At the r²SCAN+rVV10 level, Hf3Zr3PdSb2 [P-62m, #189] shows a mean atomic volume of 21.3 Å³/atom. According to DFT-PBEsol, Cs2CuSnTeSe3 [Cm, #8] has a ΔH_f of -0.58 eV per atom.